| crystal | symmetry | system | theory | γ<sub>surf</sub> [J/m²] |
|---|---|---|---|---|
| Ti<sub>2</sub>W intermetallic | P-3m1 | (10-10) surface | r2SCAN | 2.33 |
| zirconium tin telluride (ZrSnTe) | P4/nmm | (001) surface | r2SCAN | 0.36 |
| zirconium phosphide (Zr<sub>3</sub>P) | P4<sub>2</sub>/n | (130) surface | r2SCAN | 1.94 |
| TiOsSi | Ima2 | (121) surface | r2SCAN | 2.62 |
| (0001)-oriented Sb<sub>3</sub>TeSe<sub>2</sub> surface | P-3m1 | - | r2SCAN+D4 | 0.14 |
| NaBa3SbO6 | R-3c | (12-32) surface | r2SCAN | 0.99 |
| GdCuSb2 | P4/nmm | (201) surface | r2SCAN | 0.84 |
| (010)-oriented alpha-stannous tungstate surface | - | - | r2SCAN | 0.34 |
| barium calcium ruthenium oxide (BaCa<sub>2</sub>RuO<sub>5</sub>) | Immm | (012) surface | r2SCAN | 1.12 |
| Sc20O19 | I4/m | (130) surface | r2SCAN | 1.21 |
| Zr3Pt4 | R-3 | (14-50) surface | r2SCAN | 1.59 |
| (211)-oriented Nb<sub>5</sub>Si<sub>2</sub>As surface | I4/mcm | - | r2SCAN | 2.30 |
| (111)-oriented cubic Laves phase Ni<sub>2</sub>Zr surface | - | spin-restricted | r2SCAN | 2.11 |
| (010)-oriented YTeF surface | Cmcm | - | r2SCAN | 0.38 |
| zirconium aluminum germanide (ZrAl<sub>2</sub>Ge) | I4/mmm | (001) surface | PBEsol | 1.37 |
| GdMg<sub>2</sub>Au intermetallic | Cmcm | (112) surface | r2SCAN | 0.98 |
| Zn6VO4(PO4)3 | P1 | (110) surface | r2SCAN | 0.63 |
| barium iron niobium oxide (Ba<sub>3</sub>FeNb<sub>2</sub>O<sub>9</sub>) | P-3m1 | (0001) surface | r2SCAN | 0.92 |
| (100)-oriented C15 Ir<sub>2</sub>Y surface | - | - | r2SCAN | 2.16 |
| magnesium beryllium telluride (MgBe<sub>2</sub>Te<sub>3</sub>) | Cc | (010) surface | r2SCAN | 0.40 |
| Mg2Pt3Sn2 | R3m | (01-15) surface | r2SCAN | 0.91 |
| palladium gallium arsenide (Pd<sub>5</sub>GaAs) | P4/mmm | (201) surface | r2SCAN | 1.40 |
| (310)-oriented spinel nickel orthogermanate surface | - | - | r2SCAN+U | 1.95 |
| barium vanadium nitride (Ba<sub>4</sub>VN<sub>4</sub>) | P-1 | (111) surface | r2SCAN | 0.46 |